* hexagonal Ag1 Cu1 Mg3 Rh1 Y3 (P-6): LAK (remark: doubtful) density of states within about 0.2 eV of the Fermi level 0.763 states/eV per atom
* trigonal Ge10 Pb1 Sn5 (P3m1): MACE-MPA-0 (machine-learned potential) elastic constant C44 18.86 GPa, Poisson's ratio (Hill average) 0.319, longitudinal speed of sound in a polycrystal 3.762 km/s, transverse speed of sound in a polycrystal 1.941 km/s, elastic Debye temperature 213.0 K
* monoclinic Ag2 Mn1 S6 Sb2 (C2/m): MACE-MPA-0 (machine-learned potential) (remark: without LO-TO splitting) highest zone-center phonon 264 cm⁻¹
* monoclinic Ag5 Mn3 (P2/m): DFT (r2SCAN) formation energy 0.06 eV per atom
* TaAsS (Immm): DFT-PBEsol formation energy -0.69 eV per atom
* monoclinic Br1 Cl3 Ta1 (C2/m): SCAN (remark: doubtful: it includes the strain energy of another functional's geometry) formation energy -1.43 eV per atom
* tetragonal Fe1 O4 Sb1 (I41md), +2.4% biaxial strain in the (001) plane: hybrid DFT (HSE06) volume 11.4 Å³ per atom
* orthorhombic Ag2 Ge1 Hg1 Se1 Te3 (Aem2), Cm order with 42% unlike pairs: PET-OMat-S (machine-learned potential) bulk modulus 39 GPa
* tetragonal Pd1 Sc2 Ti1 (P4/mmm), on the lattice of Sc2ZrPd: MACE-MPA-0 (machine-learned potential) shear modulus (Hill average) 20.89 GPa, Young's modulus (Hill average) 55.86 GPa, elastic constant C11 86.69 GPa, elastic constant C12 32.12 GPa, elastic constant C13 52.50 GPa, elastic constant C33 67.45 GPa
* rhombohedral Cu1 Pd2 Sn4 (R-3m), +3% biaxial strain in the (11-20) plane: WC volume 21.2 Å³ per atom
* tetragonal Nb1 Ni2 (I4/mmm): DFT (r2SCAN) formation energy -0.23 eV per atom
* trigonal Ca1 K2 Se2 (P-3m1), +1.6% biaxial strain in the (10-10) plane: RS-DDH calculated band gap 3.38 eV
* orthorhombic Cd5 P1 Ru6 (Immm): BEEF-vdW density of states within about 0.4 eV of the Fermi level 1.038 states/eV per atom, spin polarisation near the Fermi level -4.32 %, largest spin moment on one atom 0.771 μB
* cubic perovskite CsPbI3: DFT (LDA) calculated smallest direct gap 0.935 eV
* tetragonal Ag1 Al1 Ge2 La1 (I-4m2): PET-OMat-S (machine-learned potential) bulk modulus 75 GPa
* monoclinic Ag6 O7 Si2 (C2/m): DFT-PBEsol (remark: doubtful: the gap is so narrow that the bands may be crossed or inverted) calculated smallest direct gap 0.143 eV
* rhombohedral As1 P3 Sc8 Te4 (R-3m): DFT-PBEsol bulk modulus 84 GPa
* rhombohedral Cl6 Ni1 Sr1 (R-3): DFT (r2SCAN) (remark: doubtful: two programs disagree under PBEsol) hole mass (harmonic mean over directions) 3.377 m_e
* tetragonal B1 Co1 Cu2 Mg1 (P4/mmm): DFT (r2SCAN) lattice constant a 3.940 Å, lattice constant c 3.807 Å, density 6.213 g/cm³, mean distance to the nearest neighbour 2.097 Å
* monoclinic Ni4 Pt3 Sn1 (C2/m): DFT-PBEsol volume 13.2 Å³ per atom
* rhombohedral F6 Sc1 Tl1 (R-3): SevenNet-0 (machine-learned potential) volume 18.3 Å³ per atom
* tetragonal Ag1 Ba2 Cu1 F2 Te2 (P-4m2): rSCAN calculated band gap 1.80 eV
* orthorhombic Fe1 Ni5 V2 (Cmmm): MACE-MPA-0 (machine-learned potential) volume 11.3 Å³ per atom
* orthorhombic Ba3 O4 Sr1 (Amm2): hybrid DFT (HSE06) calculated band gap 3.02 eV